Calculated properties

Si(111), with one Cl on each top Si atom, after adsorbing 6.9 Cl per nm², removal of one surface atom as SiCl3(g), 1.15 nm² cell | HSE06//r²SCAN+rVV10 (remark: not checked against measurements; a rebuilt layer, which a real surface needn't reach; an upper bound) | energy cost of removal at the easiest site found, with any ligands abstracted from the surface 1.30 eV
surface obtained by adsorbing 2.7 HCl per nm² on bare a-Al$_{2}$O$_{3}$, removal of one surface atom as H2O(g), surface unit cell of 1.11 nm² | rev-vdW-DF2//r²SCAN+rVV10 (remark: not checked against measurements; a rebuilt layer, which a real surface needn't reach; an upper bound; one patch of a glass that a learned potential made) | energy cost of removal at the easiest site found, with any ligands abstracted from the surface 2.29 eV
initially bare AlN(10-10), after adsorbing 13.0 H per nm², removal of one surface atom as NH3(g), 0.93 nm² cell | RPBE//r²SCAN+rVV10 (remark: not checked against measurements; an upper bound) | energy cost of removal at the easiest site found, with any ligands abstracted from the surface 4.80 eV
initially bare GaN(10-10), after adsorbing 3.0 HF per nm², removal of one surface atom as NH3(g), 0.99 nm² cell | rev-vdW-DF2//r²SCAN+rVV10 (remark: not checked against measurements; an upper bound) | energy cost of removal at the easiest site found, with any ligands abstracted from the surface 5.69 eV
Cl-adsorbed Pt(110) (θ = 6.9 Cl/nm², initially adsorbate-free surface), removal of one surface atom as PtCl4(g), surface unit cell of 0.87 nm² | RPBE//r²SCAN+rVV10 (remark: not checked against measurements; an upper bound; r2SCAN+rVV10's magnetism here may be an artefact) | energy cost of removal at the easiest site found, with any ligands abstracted from the surface 3.57 eV
H-adsorbed Cu(110) (θ = 2.8 H/nm², initially adsorbate-free surface), removal of one surface atom as Cu(g), surface unit cell of 0.72 nm² | RPBE//r²SCAN+rVV10 (remark: not checked against measurements; an upper bound) | energy cost of removal at the easiest site found, with any ligands abstracted from the surface 3.26 eV
F-adsorbed NiSi(010) (10.6 atoms/nm² on the bare surface, Pnma setting with b shortest), removal of one surface atom as SiF4(g), surface unit cell of 1.13 nm² | rev-vdW-DF2//r²SCAN+rVV10 (remark: not checked against measurements; a rebuilt layer, which a real surface needn't reach; an upper bound; the starting surface has a lower form) | energy cost of removal at the easiest site found, with any ligands abstracted from the surface 0.76 eV
H-adsorbed Ni(100) (θ = 25.0 H/nm², initially adsorbate-free surface), removal of one surface atom as Ni(g), surface unit cell of 0.96 nm² | RPBE//r²SCAN+rVV10 (remark: not checked against measurements; a rebuilt layer, which a real surface needn't reach; an upper bound; its electronic state is in doubt) | energy cost of removal at the easiest site found, with any ligands abstracted from the surface 4.57 eV
Cl-adsorbed Al(111) (θ = 7.3 Cl/nm², initially adsorbate-free surface), removal of one surface atom as AlCl3(g), surface unit cell of 0.83 nm² | r²SCAN+rVV10 (remark: not checked against measurements; a rebuilt layer, which a real surface needn't reach; an upper bound) | energy cost of removal at the easiest site found, with any ligands abstracted from the surface 1.35 eV
hydroxylated rutile SnO2(110), with 4.7 terminal OH and 4.7 bridging OH per nm², after adsorbing 4.7 HCl per nm², removal of one surface atom as H2O(g), surface unit cell of 1.29 nm² | r²SCAN+rVV10 (remark: not checked against measurements; an upper bound; sensitive to the slab's thickness) | energy cost of removal at the easiest site found, with any ligands abstracted from the surface 0.89 eV
F-adsorbed Ru(0001) (θ = 15.9 F/nm², initially adsorbate-free surface), removal of one surface atom as Ru(g), surface unit cell of 0.76 nm² | rev-vdW-DF2//r²SCAN+rVV10 (remark: not checked against measurements; an upper bound) | energy cost of removal at the easiest site found, with any ligands abstracted from the surface 7.09 eV
initially bare Ir(111), after adsorbing 5.2 S per nm², removal of one surface atom as Ir(g), 0.76 nm² cell | RPBE//r²SCAN+rVV10 (remark: not checked against measurements; an upper bound) | energy cost of removal at the easiest site found, with any ligands abstracted from the surface 8.02 eV